DFT results

Formula; Symmetry; System; Theory; Result; expt.
Al₆BeCo₂O₁₂; R-3m; -; r2SCAN+U; "shear modulus 115 GPa; Young's modulus 292 GPa"; -
MgO₂Sr; Pnma; (103) surface; r²SCAN; surface energy σ 1.21 J/m2; -
pyrochlore lanthanum hafnate; Fd-3m; ion: Cu, by: interstitial, directions: 1; HSE06 (on a learned potential's structures, which DFT didn't relax again where its forces were small, with any size correction from that potential's own relaxations, and in HSE06's lattice); HSE06-calculated migration energy Em of Cu_i along the easiest route 1.31 eV; -
InKSb₄Ta₃; P6/mmm; -; r²SCAN; net spin moment 0.00 μB per atom; -
InRhSm; P-62m; (11-21) surface; r²SCAN; r2SCAN molecular adsorption energy of CH₄ -0.18 eV; -
ISbSc₂Zn; R-3m; -; r²SCAN; mean atomic volume 26.3 Å³/atom; -
AlAsS; Pbam; -; r2SCAN+rVV10; net spin moment 0.00 μB per atom; -
As₈BIn₇S₃₂; P-4; -; r2SCAN+rVV10; formation energy from the elements -0.29 eV atom⁻¹; -
Ac₂AlFeO₆; Fm-3m; -; r2SCAN+U; compression modulus 193 GPa; -
C₄Hf₅Pb₂; P-3m1; -; r²SCAN; "ρ 12.06 g/cm^3; energy above the lowest-energy combination of other phases 47 meV/atom; atomisation energy per atom 7.00 eV atom⁻¹; total density of states (TDOS) at EF 0.27 per eV per atom"; -
CoCu₁₂; Im-3; (100) surface; PBEsol; surface energy σ 1.77 J/m2; -
15R-zinc sulfide; R3m; -; HSE06+D3; formation energy from the elements -0.96 eV atom⁻¹; ZnS (sphalerite, F-43m): formation enthalpy = -202.9 kJ/mol (298 K)